Calculated properties

compound  symmetry  case  lab value  functional  result
Ba3Nb2TiO9  P-3m1, no. 164  -  -  DFT-r2SCAN  lattice parameter along the a axis 5.750 Å; c-axis lattice parameter 7.046 Å
SnAu  Pm-3m  -  SnAu (NiAs type, P63/mmc): density 11.6 g/cm³  DFT-r2SCAN  lattice parameter along the a axis 3.520 Å; D_calc 12.02 g/cc; mean nearest-neighbor separation 3.049 Å; shortest interatomic distance 3.049 Å
Mg2Y3CrS8  R-3m  As substituting for S (next to 1 Mg and 3 Y), 1 in 16  -  DFT-r2SCAN  lattice parameter along the a axis 7.749 Å; c-axis lattice parameter 18.93 Å; average distance from the impurity site to the 4 nearest atoms 2.734 Å; relative change in volume per atom 0.960 %
Cs2BeO2  C2/m  -  -  DFT-r2SCAN  lattice parameter along the a axis 12.47 Å; b lattice parameter 5.934 Å; c-axis lattice parameter 8.663 Å
Sc4AgAl3  Pmmm, no. 47  -  -  DFT-r2SCAN  lattice parameter along the a axis 3.402 Å; b lattice parameter 4.785 Å; c-axis lattice parameter 9.590 Å
ordered Sn0.4375Si0.5625  Pmm2, no. 25  Bi substitutional on Sn (Bi_Sn) (site 6 of 7), 1 in every 14 substituted  -  DFT-r2SCAN  lattice parameter along the a axis 4.186 Å; b lattice parameter 4.206 Å; c-axis lattice parameter 23.95 Å; average distance from the impurity site to the 4 nearest atoms 2.807 Å; relative change in volume per atom 0.898 %
europium oxide fluoride  R-3m, no. 166  -  a = 3.884, c = 19.34 Å (rhombohedral, hexagonal axes); EuOF (phase not stated): density 7.37 g/cm³  DFT-PBEsol  lattice parameter along the a axis 3.872 Å; c-axis lattice parameter 19.18 Å; D_calc 7.481 g/cc; mean nearest-neighbor separation 2.345 Å; shortest interatomic distance 2.287 Å
Li3ScB2O6  P21/c, no. 14  As substitutional on O (As_O) (site 3 of 3), 1 in every 24 substituted  -  DFT-r2SCAN  lattice parameter along the a axis 4.787 Å; b lattice parameter 6.059 Å; c-axis lattice parameter 9.565 Å; ⟨dNN⟩ at the dopant site 1.955 Å; relative change in volume per atom 4.813 %